According to RPBE-D3//r2SCAN+rVV10, Sn(NMe2)4 adsorbed on chlorinated monoclinic HfO2(-111), with 2.3 terminal Cl and 6.9 bridging Cl per nm² (adsorbed without dissociation, 0.76/nm²) (remark: not checked against measurements) has an adsorption energy E$_{ads}$ (negative = exothermic) of -0.68 eV.
At the optB88-vdW//rev-vdW-DF2 level, Al(CH$_3$)Cl$_2$ on the Al/Sc-terminated (111) surface of Al$_3$Sc (remark: the same calculation in rev-vdW-DF2 missed its lab check) shows an E$_{ads}$ (negative if bound) of -1.73 eV and a ΔE$_{form}$ (ref. Al(s), CH$_4$(g), HCl(g), H$_2$(g)) of -3.51 eV.
According to r2SCAN+rVV10, EtSH adsorbed on Si0.5Ge0.5(100)-(2×1), with one Cl on each dimer atom (adsorbed without dissociation, 0.82/nm²) (remark: not checked against measurements; one random arrangement of the alloy) has an adsorption energy E$_{ads}$ (negative = exothermic) of -0.25 eV.
According to rev-vdW-DF2, SiH$_2$Br$_2$(ads) on the mixed Mo–Si termination of tetragonal MoSi$_2$(110) (remark: this method missed its lab check; a pose with a barely broken bond is lower; some starts fell apart, so it may be short-lived) has an E$_{ads}$ (negative if bound) of -2.05 eV and a formation energy E$_f$ with respect to gaseous HBr, SiH$_4$ and H$_2$ of -3.57 eV.
According to ωB97M-V//r2SCAN+rVV10, SiCl4 adsorbed on dried amorphous SiO2, with strained, exposed Si and 1.4 free OH per nm² (coverage 0.69 per nm², intact) (remark: the same calculation in r2SCAN+rVV10 missed its lab check; one small patch, and a learned potential made the glass; the surface is metastable, as it has a lower form; at best metastable, as a reacted form is lower in r2SCAN+rVV10) has an adsorption energy E$_{ads}$ (negative = exothermic) of -0.62 eV.
According to optB88-vdW//rev-vdW-DF2, the CH$_2$CHOH/Co(0001) adsorption system (remark: the same calculation in rev-vdW-DF2 missed its lab check) has an E$_{ads}$ (negative if bound) of -1.01 eV and a formation energy E$_f$ with respect to gaseous CH$_4$, H$_2$O and H$_2$ of 1.90 eV.
At the rev-vdW-DF2 level, AlMe3 adsorbed on bare C54-TiSi2(001) (adsorbed without dissociation, 0.64/nm²) (remark: not checked against measurements; the thin slab distorts; counts from the monomer, though the vapour can be largely dimers; the surface is metastable, as it has a lower form; a bond of the surface opens) shows an adsorption energy E$_{ads}$ (negative = exothermic) of -1.71 eV.
At the ωB97M-V//r2SCAN+rVV10 level, HfCl$_4$ adsorbed on AlN(0001) with NH$_2$ on 3/4 of the top Al atoms and NH$_3$ on the remaining 1/4 (adsorbed without dissociation, 1.00/nm²) (remark: not checked against measurements; the slab has an unscreened polarization field) shows an adsorption energy E$_{ads}$ (negative = exothermic) of -1.86 eV.
At the HSE06-D3//r2SCAN+rVV10 level, SF6 adsorbed on Si(111), with one CH3 on each top Si atom (coverage 0.87 per nm², intact) (remark: not checked against measurements) shows an adsorption energy E$_{ads}$ (negative = exothermic) of -0.16 eV.
At the r2SCAN+rVV10 level, SiH4 adsorbed on bare α-Al2O3(1-102) (coverage 0.82 per nm², intact) (remark: not checked against measurements) shows an adsorption energy E$_{ads}$ (negative = exothermic) of -0.90 eV.
According to rev-vdW-DF2, the CH$_3$Br/Mo(111) adsorption system (remark: this method missed its lab check) has an E$_{ads}$ (negative if bound) of -0.74 eV and a formation energy E$_f$ with respect to gaseous CH$_4$, HBr and H$_2$ of 0.02 eV.
According to optB88-vdW//rev-vdW-DF2, atomic Cl adsorbed on Ni/Si-terminated NiSi(111) precovered with 2.6 Si per nm² (1.16 nm² cell) (remark: the same calculation in rev-vdW-DF2 missed its lab check on clean surfaces) has an E$_{ads}$ (negative if bound) of -3.49 eV and an adsorption energy difference from the bare surface (positive if weaker) of 0.33 eV.
At the RPBE//rev-vdW-DF2 level, O$_2$ on Ir(111) with 2.9 preadsorbed CH$_2$CHCH$_2$ per nm² (1.03 nm² of surface per periodic cell) (remark: the same calculation in rev-vdW-DF2 missed its lab check on clean surfaces) shows an E$_{ads}$ (negative if bound) of -0.84 eV and an adsorption energy difference from the bare surface (positive if weaker) of 0.03 eV.
According to rev-vdW-DF2, cyclic CH(SiH$_3$)CHCHCHCH adsorbed on Si-terminated NiSi$_2$(111) (remark: this method missed its lab check) has an E$_{ads}$ (negative if bound) of -1.33 eV and a formation energy E$_f$ with respect to gaseous SiH$_4$, CH$_4$ and H$_2$ of 4.67 eV.
According to r2SCAN+rVV10, SiMe3(OMe) adsorbed on Ru(0001), with a quarter layer of O in hcp hollows (2×2) (adsorbed without dissociation, 0.99/nm²) (remark: not checked against measurements) has an adsorption energy E$_{ads}$ (negative = exothermic) of -0.97 eV.
At the optB88-vdW//rev-vdW-DF2 level, AlH$_2$(CH$_2$CHCH$_2$) on the Al/Ni-terminated (110) surface of NiAl (remark: the same calculation in rev-vdW-DF2 missed its lab check) shows an E$_{ads}$ (negative if bound) of -2.07 eV and a formation energy, ΔE$_{form}$, using solid Al, CH$_4$ gas and H$_2$ gas as references of 1.84 eV.
At the ωB97M-V//r2SCAN+rVV10 level, TiCl$_4$ on F/H-terminated GaN(10$\bar{1}$0) (one F atop every surface Ga, one H atop every surface N) (adsorbed without dissociation, 1.01/nm²) (remark: not checked against measurements; at best metastable, as a reacted form is lower in r2SCAN+rVV10) shows an adsorption energy E$_{ads}$ (negative = exothermic) of -1.15 eV.
According to ωB97M-V//r2SCAN+rVV10, AlMeCl2 adsorbed on β-Si3N4(0001) with 6.0 NH2 and 6.0 NH per nm² (adsorbed without dissociation, 0.67/nm²) (remark: not checked against measurements; counts from the monomer, though the vapour can be largely dimers) has an adsorption energy E$_{ads}$ (negative = exothermic) of -2.05 eV.
According to vdW-DF2, Ru(EtCp)2 adsorbed on bare Rh(111) (adsorbed without dissociation, 1.01/nm²) (remark: the same calculation in r2SCAN+rVV10 missed its lab check; partly dissociated, with a bond stretched by over 18%) has an adsorption energy E$_{ads}$ (negative = exothermic) of -0.89 eV.
According to rev-vdW-DF2//r2SCAN+rVV10, HNEt2 adsorbed on bare monoclinic ZrO2(-111) (adsorbed without dissociation, 0.75/nm²) has an adsorption energy E$_{ads}$ (negative = exothermic) of -1.38 eV.
At the r2SCAN+rVV10 level, SF$_6$ at the OH-terminated 4H-SiC(0001) surface, one OH per topmost Si (adsorbed without dissociation, 1.02/nm²) (remark: not checked against measurements; an idealized termination) shows an adsorption energy E$_{ads}$ (negative = exothermic) of -0.24 eV.
According to rev-vdW-DF2//r2SCAN+rVV10, W(NtBu)2(NMe2)2 adsorbed on a free monolayer of MoS2 (coverage 0.72 per nm², intact) (remark: not checked against measurements) has an adsorption energy E$_{ads}$ (negative = exothermic) of -0.81 eV.
According to optB88-vdW//rev-vdW-DF2, SiBr$_3$N(CH$_3$)$_2$ on Si-terminated NbSi$_2$(10$\bar{1}$2) (remark: the same calculation in rev-vdW-DF2 missed its lab check) has an E$_{ads}$ (negative if bound) of -0.86 eV and a formation energy, gas references CH$_4$, NH$_3$, SiH$_4$, HBr and H$_2$ of -1.93 eV.
According to optB88-vdW//rev-vdW-DF2, CH$_3$C(CH$_2$)OH* on mixed Ru/Si-terminated RuSi(110) (CsCl structure) (remark: the same calculation in rev-vdW-DF2 missed its lab check) has an E$_{ads}$ (negative if bound) of -0.93 eV and a formation energy E$_f$ with respect to gaseous CH$_4$, H$_2$O and H$_2$ of 2.38 eV.